* F-Si(110) surface with each top Si atom singly terminated, etch step (*Si)SiF3 + HF(g) → *SiH + SiF4(g) (HF breaking the last Si-Si back bond; once the site has reacted with 2 F2), simulation box with 1.25 nm² in-plane area: transition-state theory on RPBE//r²SCAN+rVV10 (remark: r2SCAN+rVV10 missed its lab check on barriers; a higher saddle may lie on the way; a lower path may exist) log10 of the rate of passage through the TS in s⁻¹ per free site from the gas-phase reactant at 1 Torr and 25 °C -32.1, log10 of the rate of passage through the TS in s⁻¹ per free site from the gas-phase reactant at 1 Torr and 250 °C -17.3, log10 of the rate of passage through the TS in s⁻¹ per free site from the gas-phase reactant at 1 Torr and 600 °C -9.3